Task: estimate the GGA-PBEsol result for HfSn2GeSi2N8 [Pm, No. 6] (remark: doubtful: the cell and its end members may not have kept one structure).
Answer: excess enthalpy over a mechanical mixture of Pm Sn3GeSi2N8 and Pm Hf3GeSi2N8 3.514 meV atom⁻¹